First-principles data

formula & symmetry & theory & result \\
\hline
Ga$_{2}$Te$_{3}$ & Cc, #9 & r2SCAN+rVV10 & one-dimensional r.m.s. amplitude of vibration of gallium atoms at 298 K 0.117 Å; one-dimensional r.m.s. amplitude of vibration of tellurium atoms at 298 K 0.117 Å \\
NpLi$_{2}$NaI$_{6}$ & R3, #146 & r2SCAN+rVV10 & ΔE$_{hull}$ 34 meV atom⁻¹ \\
RaF$_{4}$ & R$\bar{3}$m, #166 & r2SCAN shifted to the HSE06 gap & refractive index n (λ = 589 nm) 2.32; birefringence Δn at 589 nm 2.389; Abbe no. 3.7 \\
Co$_{5}$MoTi$_{4}$ & P4/mmm, #123 & r2SCAN + spin-orbit coupling & MAE density 0.13 MJ/m³; magnetic anisotropy ΔE 0.022 meV per magnetic atom; magnetocrystalline anisotropy field μ₀H_A 0.61 T; κ (magnetic hardness) 0.75; upper bound on (BH)_max 58 kJ/m³ \\